Computed values

Ti4Si2CdSb5 (Cm) (far pair) was studied in r²SCAN (remark: doubtful), where its pair interaction energy (negative = attractive) equals -0.033 eV.
A neutral O interstitial defect in orthorhombic Nb4Cr4CN3 (Amm2, #38) (24-atom cell) was studied in LAK, where its average DOS within approximately ±0.4 eV of the Fermi level equals 0.335 states/eV per atom.
A Ge-on-S substitution (site 2 of 2) in orthorhombic Sc2S3 (scandium sesquisulfide) (Fddd, #70) (1 in 24) was studied in r²SCAN, where its unit-cell edge length a equals 7.449 Å, its unit-cell parameter b equals 10.40 Å, its lattice parameter c equals 22.18 Å, its ⟨d_NN⟩ (dopant site, 4-fold coordination) equals 2.797 Å and its relative change in mean atomic volume equals 0.543 %.
Within PBEsol, tetragonal LiAg2SbS4 (I-4, #82) (remark: doubtful) is found to have a calculated largest E_g near the Fermi energy of 0.691 eV.
A neutral native Ag interstitial in tetragonal Ba2MgAg2 (P4/mbm, #127) (30-atom cell) was studied in HSE06, where its average DOS within approximately ±0.4 eV of the Fermi level equals 0.595 states/eV per atom.
Si substituting for As in Ni7GaAs2 (I4/mmm) (1 in 10) was studied in HSE06, where its substitution energy E_sub equals -0.32 eV.
The (110) surface of tetragonal TiRh4Al5 (P4/mmm, #123) (8.3 Å film) was studied in r2SCAN+SOC (remark: doubtful: it includes the strain energy of another functional's geometry), where its surface energy equals 2.00 J/m^2.
Within rev-vdW-DF2, In substituting for Nb in D022 NbPd3 (I4/mmm) (1 in 9) is found to have an average DOS within approximately ±0.4 eV of the Fermi level of 0.511 states/eV per atom.
Within PBEsol, the (001) surface of monoclinic MnSbTe (P2_1/c, #14) (5.9 Å film) is found to have a mean nearest-neighbour distance of 2.628 Å, a film thickness (nucleus to nucleus) of 4.261 Å and a minimum atomic pair distance r_min of 2.575 Å.
monoclinic Y3LuZn4P4O4 (Pm, #6) was studied in MACE-MPA-0+D3(BJ) (machine-learned potential), where its volume per atom equals 16.2 Å³/atom.
The (110) surface of tetragonal ZrTi2Mn (P4/mmm, #123) (8.5 Å film) was studied in PBEsol, where its average DOS within approximately ±0.2 eV of the Fermi level equals 1.248 states/eV per atom.
A neutral Cl vacancy (site 2 of 2) in Fr4AuCl3 (Cmmm) (32-atom cell) was studied in r2SCAN+rVV10, where its calculated largest E_g near the Fermi energy equals 2.829 eV and its calculated electronic gap between occupied and empty levels equals 0.282 eV.